First-principles data

## SrSc2S4 (space group #62)
strained cells' levels (r2SCAN, without spin-orbit coupling) results
hole deformation potential: 1.7 eV

## Rb2SnP2 (space group #72)
strained cells' levels (r2SCAN, without spin-orbit coupling) results
hole deformation potential: 1.2 eV

## Cu2CdSiSe4 (space group Pmn21)
strained cells' levels (r2SCAN, without spin-orbit coupling) results
hole deformation potential: 1.6 eV

## ordered ZnTe0.5S0.5 (space group #122), temperature: 600, bands: hse06, carriers: holes, doping: 19
strained cells' levels (r2SCAN, without spin-orbit coupling) results
hole deformation potential: 2.0 eV

## AgCd2GaSe2S2 (space group #8)
strained cells' levels (r2SCAN, without spin-orbit coupling) results
hole deformation potential: 2.2 eV

## CuCdAlS3 (space group Cm)
strained cells' levels (r2SCAN, without spin-orbit coupling) results
hole deformation potential: 1.4 eV

## Zn3BeTe4 (space group #215)
strained cells' levels (r2SCAN, without spin-orbit coupling) results
hole deformation potential: 2.0 eV

## TaI4 (space group C2/m)
strained cells' levels (r2SCAN, without spin-orbit coupling) results
hole deformation potential: 2.6 eV

## chalcopyrite BeGeP2
strained cells' levels (r2SCAN, without spin-orbit coupling) results
hole deformation potential: 2.2 eV